DFT results

Task: estimate the LAK on r2SCAN geometries result for an O atom (bonded to 2 In and 2 Zn; 3.67 Å from the defect) at interstitial H (charge +1; as a hydroxyl; nearest metals Zn at 2.4 Å, Zn at 2.4 Å, Zn at 2.5 Å, In at 2.7 Å and Zn at 2.8 Å) in amorphous In-Ga-Zn-O (In:Ga:Zn = 1:1:2) (remark: such values missed their lab check; a learned potential made the glass; includes a lasting rearrangement of the glass).
Answer: ¹⁷O quadrupolar coupling constant C_Q -2.99 MHz

Task: estimate the HSE06 on r2SCAN geometries result for an O atom (bonded to 3 Ga; 3.14 Å from the defect) at an O vacancy (charge 0; the missing O was bonded to 3 In and 1 Ga; nearest metals Ga at 1.6 Å, In at 1.8 Å, In at 2.6 Å, In at 2.7 Å and Ga at 3.2 Å) in amorphous In-Ga-Zn-O (In:Ga:Zn = 1:4:1) (remark: such values missed their lab check; a learned potential made the glass).
Answer: ¹⁷O quadrupolar coupling constant C_Q 3.37 MHz

Task: estimate the LAK on r2SCAN geometries result for an O atom (bonded to 2 Ga; to 1 In and 2 Ga without the defect; 2.67 Å from the defect) at an O vacancy holding one H (charge -1; as H on metal; the missing O was bonded to 2 In and 1 Ga; nearest metals Ga at 1.6 Å, In at 2.4 Å, In at 2.5 Å, Ga at 3.2 Å and Ga at 3.4 Å) in amorphous In-Ga-O with In:Ga = 1:2 (remark: such values missed their lab check; a learned potential made the glass; metals trap two of the electrons, and in HSE06 such forms are almost never as stable as charge +1; includes a lasting rearrangement of the glass).
Answer: ¹⁷O quadrupolar coupling constant C_Q -6.21 MHz

Q: What does DFT-r2SCAN give for an O atom (neighbours Ga at 1.84 Å (which has 3 O), Ga at 1.87 Å (4 O), Zn at 2.09 Å (4 O); 2.07 Å from the defect) at an O vacancy holding one H (charge +1; as H on metal; the missing O was bonded to 2 Ga and 1 Zn; nearest metals Ga at 1.5 Å, Ga at 2.1 Å, Zn at 2.3 Å, Ga at 3.3 Å and Ga at 3.4 Å) in amorphous Ga-Zn-O with Ga:Zn = 1:1 (remark: such values missed their lab check; a learned potential made the glass)?
A: The ¹⁷O quadrupolar coupling constant C_Q is 6.19 MHz and the quadrupole asymmetry parameter η is 0.14.

Q: What does DFT-r2SCAN give for an O atom (bonded to 4 In at 2.07 to 2.35 Å) in amorphous In-Ga-O with In:Ga = 3:1 (melt-quench model no. 7, without defects) (remark: such values missed their lab check; a learned potential made the glass)?
A: The ¹⁷O quadrupolar coupling constant C_Q is 1.96 MHz and the quadrupole asymmetry parameter η is 0.34.

Q: What does DFT-r2SCAN give for an O atom (bonded to 1 In, 1 Ga and 1 Zn at 1.89 to 2.11 Å) in amorphous In-Ga-Zn oxide (In:Ga:Zn = 2:3:1) (defect-free, quenched sample 6) (remark: such values missed their lab check; a learned potential made the glass)?
A: The ¹⁷O quadrupolar coupling constant C_Q is 4.82 MHz and the quadrupole asymmetry parameter η is 0.36.

Task: estimate the HSE06 on r2SCAN geometries result for an O atom (bonded to 2 Ga and 1 Zn; 2.78 Å from the defect) at an O vacancy (charge 0; the missing O was bonded to 2 Ga and 1 Zn; nearest metals Ga at 1.5 Å, Ga at 1.6 Å, Zn at 3.3 Å, Ga at 3.3 Å and Ga at 3.5 Å) in amorphous Ga-Zn-O with Ga:Zn = 2:1 (remark: such values missed their lab check; a learned potential made the glass).
Answer: ¹⁷O quadrupolar coupling constant C_Q 5.66 MHz

Task: estimate the DFT-r2SCAN result for an O atom (bonded to 3 In; 3.72 Å from the defect) at an O vacancy (charge 0; the missing O was bonded to 3 In; nearest metals In at 1.8 Å, In at 1.9 Å, In at 2.4 Å, Zn at 3.0 Å and In at 3.8 Å) in amorphous In-Zn-O with In:Zn = 5:1 (remark: such values missed their lab check; a learned potential made the glass).
Answer: ¹⁷O quadrupolar coupling constant C_Q 4.84 MHz and quadrupole asymmetry parameter η 0.52

Q: What does HSE06 on r2SCAN geometries give for an O atom (bonded to 4 Zn; 2.40 Å from the defect) at interstitial H (charge -1; as H on metal; nearest metals Zn at 1.6 Å, In at 1.9 Å, Zn at 2.4 Å, Zn at 2.5 Å and Ga at 2.9 Å) in amorphous In-Ga-Zn oxide (In:Ga:Zn = 2:1:3) (remark: such values missed their lab check; a learned potential made the glass; usually not the lowest form at this charge)?
A: The ¹⁷O quadrupolar coupling constant C_Q is -3.20 MHz.

Task: estimate the HSE06 on r2SCAN geometries result for an O atom (bonded to 1 In and 2 Zn; 1.66 Å from the defect) at interstitial H (charge -1; as a hydroxyl; nearest metals Zn at 2.3 Å, In at 2.5 Å, Zn at 2.5 Å, Zn at 2.7 Å and In at 3.0 Å) in amorphous In-Zn-O with In:Zn = 1:1 (remark: such values missed their lab check; a learned potential made the glass; it may ionize in a larger cell; metals trap two of the electrons, and in HSE06 such forms are almost never as stable as charge +1; includes a lasting rearrangement of the glass; the sign means little, as η is near 1).
Answer: ¹⁷O quadrupolar coupling constant C_Q -4.54 MHz

Task: estimate the HSE06 on r2SCAN geometries result for an O atom (bonded to 3 In and 1 Ga; 3.07 Å from the defect) at an O vacancy holding one H (charge -1; as H on metal; the missing O was bonded to 2 In and 1 Ga; nearest metals In at 1.6 Å, Ga at 1.8 Å, In at 2.2 Å, In at 3.5 Å and In at 3.5 Å) in amorphous In-Ga-O with In:Ga = 2:1 (remark: such values missed their lab check; a learned potential made the glass; it may ionize in a larger cell; metals trap two of the electrons, and in HSE06 such forms are almost never as stable as charge +1).
Answer: ¹⁷O quadrupolar coupling constant C_Q 2.04 MHz

Task: estimate the DFT-r2SCAN result for an O atom (bonded to 3 Ga at 1.86 to 1.97 Å) in Ga₂O₃ with an amorphous structure (melt-quench model no. 8, without defects) (remark: such values missed their lab check; a learned potential made the glass).
Answer: ¹⁷O quadrupolar coupling constant C_Q 5.74 MHz and quadrupole asymmetry parameter η 0.66

Task: estimate the LAK on r2SCAN geometries result for an O atom (bonded to 3 Ga; 2.66 Å from the defect) at an O vacancy holding two H (charge 0; as two H on metals; the missing O was bonded to 2 Ga and 1 Zn; nearest metals Ga at 1.7 Å, Ga at 1.9 Å, Zn at 2.0 Å, Ga at 3.0 Å and Ga at 3.2 Å) in amorphous Ga-Zn-O with Ga:Zn = 5:1 (remark: such values missed their lab check; a learned potential made the glass).
Answer: ¹⁷O quadrupolar coupling constant C_Q 5.51 MHz

Task: estimate the DFT-r2SCAN result for an O atom (bonded to 2 In and 2 Ga at 1.90 to 2.20 Å) in amorphous In-Ga-O with In:Ga = 1:1 (melt-quench model no. 6, without defects) (remark: such values missed their lab check; a learned potential made the glass; the sign means little, as η is near 1).
Answer: ¹⁷O quadrupolar coupling constant C_Q 1.54 MHz and quadrupole asymmetry parameter η 0.90

Task: estimate the LAK on r2SCAN geometries result for an O atom (bonded to 4 In; 2.43 Å from the defect) at an O vacancy holding two H (charge 0; as two H on metals; the missing O was bonded to 4 In; nearest metals In at 2.0 Å, In at 2.2 Å, In at 2.3 Å, In at 2.4 Å and In at 3.3 Å) in In₂O₃ with an amorphous structure (remark: such values missed their lab check; a learned potential made the glass; the sign means little, as η is near 1).
Answer: ¹⁷O quadrupolar coupling constant C_Q -1.00 MHz

Q: What does HSE06 on r2SCAN geometries give for an O atom (bonded to 1 In and 2 Zn; 3.62 Å from the defect) at an O vacancy with one H 2.1 Å away (charge -1; as H on metal; the missing O was bonded to 1 Ga and 2 Zn; the metals nearest to the vacant site are Ga at 1.5 Å, Zn at 1.6 Å, Zn at 1.9 Å, Ga at 3.3 Å and Zn at 3.4 Å) in amorphous In-Ga-Zn oxide (In:Ga:Zn = 1:1:4) (remark: such values missed their lab check; a learned potential made the glass; it may ionize in a larger cell; metals trap two of the electrons, and in HSE06 such forms are almost never as stable as charge +1)?
A: The ¹⁷O quadrupolar coupling constant C_Q is 3.70 MHz.

Task: estimate the HSE06 on r2SCAN geometries result for an O atom (bonded to 4 Zn at 1.96 to 2.09 Å) in amorphous In-Zn oxide (In:Zn = 1:5) (defect-free, quenched sample 6) (remark: such values missed their lab check; a learned potential made the glass).
Answer: ¹⁷O quadrupolar coupling constant C_Q 2.35 MHz

Q: What does DFT-r2SCAN give for an O atom (bonded to 1 In and 3 Zn; 3.03 Å from the defect) at an O vacancy holding two H (charge +2; as one H on metal and a hydroxyl; the missing O was bonded to 4 Zn; nearest metals Zn at 1.9 Å, Zn at 1.9 Å, Zn at 2.0 Å, Zn at 2.0 Å and Ga at 3.6 Å) in amorphous In-Ga-Zn-O (In:Ga:Zn = 5:1:6) (remark: such values missed their lab check; a learned potential made the glass)?
A: The ¹⁷O quadrupolar coupling constant C_Q is 1.84 MHz and the quadrupole asymmetry parameter η is 0.64.

Q: What does LAK on r2SCAN geometries give for an O atom (bonded to 1 Ga and 2 Zn; 3.13 Å from the defect) at interstitial H (charge -1; as a hydroxyl; nearest metals Ga at 2.4 Å, Zn at 2.4 Å, Zn at 2.5 Å, Zn at 2.6 Å and Zn at 2.7 Å) in amorphous Ga-Zn-O with Ga:Zn = 1:2 (remark: such values missed their lab check; a learned potential made the glass; metals trap two of the electrons, and in HSE06 such forms are almost never as stable as charge +1)?
A: The ¹⁷O quadrupolar coupling constant C_Q is 4.57 MHz.

Task: estimate the LAK on r2SCAN geometries result for an O atom (bonded to 2 In and 2 Ga; 3.35 Å from the defect) at an O vacancy (charge +2; the missing O was bonded to 1 In, 1 Ga and 2 Zn; nearest metals In at 2.2 Å, Zn at 2.3 Å, Ga at 2.5 Å, Zn at 2.6 Å and In at 3.6 Å) in amorphous In-Ga-Zn-O (In:Ga:Zn = 3:2:1) (remark: such values missed their lab check; a learned potential made the glass; includes a lasting rearrangement of the glass).
Answer: ¹⁷O quadrupolar coupling constant C_Q 2.87 MHz

Task: estimate the LAK on r2SCAN geometries result for an O atom (neighbours Ga at 1.89 Å (which has 4 O), Zn at 1.93 Å (4 O), Zn at 1.96 Å (4 O); 2.8 Å from the defect) at an O vacancy holding one H (charge -1; as H on metal; the missing O was bonded to 1 Ga and 2 Zn; nearest metals Zn at 1.2 Å, Zn at 1.8 Å, Ga at 1.9 Å, Zn at 3.3 Å and Ga at 3.8 Å) in underdense amorphous InGaZnO₄ of density 5.53 g/cm³ (remark: such values missed their lab check; a learned potential made the glass; it may ionize in a larger cell; metals trap two of the electrons, and in HSE06 such forms are almost never as stable as charge +1).
Answer: ¹⁷O quadrupolar coupling constant C_Q 3.28 MHz and quadrupole asymmetry parameter η 0.73

Task: estimate the LAK on r2SCAN geometries result for an O atom (neighbours Ga at 1.80 Å (which has 4 O), Ga at 1.97 Å (5 O), Zn at 2.03 Å (4 O), Zn at 2.49 Å (5 O); 2.17 Å from the defect) at an O vacancy (charge +2; the missing O was bonded to 2 Ga and 2 Zn; nearest metals Ga at 2.1 Å, Zn at 2.2 Å, Zn at 2.5 Å, Ga at 2.6 Å and Ga at 3.4 Å) in amorphous In-Ga-Zn-O (In:Ga:Zn = 1:2:1) (remark: such values missed their lab check; a learned potential made the glass).
Answer: ¹⁷O quadrupolar coupling constant C_Q 4.06 MHz and quadrupole asymmetry parameter η 0.69

Q: What does DFT-r2SCAN give for an O atom (bonded to 2 Ga and 1 Zn at 1.86 to 2.06 Å) in amorphous Ga-Zn-O with Ga:Zn = 1:5 (melt-quench model no. 7, without defects) (remark: such values missed their lab check; a learned potential made the glass)?
A: The ¹⁷O quadrupolar coupling constant C_Q is 4.70 MHz and the quadrupole asymmetry parameter η is 0.80.

Task: estimate the DFT-r2SCAN result for an O atom (bonded to 2 Ga and 1 Zn; 3.42 Å from the defect) at interstitial H (charge +1; as a hydroxyl; nearest metals Zn at 2.3 Å, Zn at 2.4 Å, Zn at 2.8 Å, Zn at 2.9 Å and In at 2.9 Å) in amorphous In-Ga-Zn oxide (In:Ga:Zn = 1:3:6) (remark: such values missed their lab check; a learned potential made the glass).
Answer: ¹⁷O quadrupolar coupling constant C_Q 5.71 MHz and quadrupole asymmetry parameter η 0.83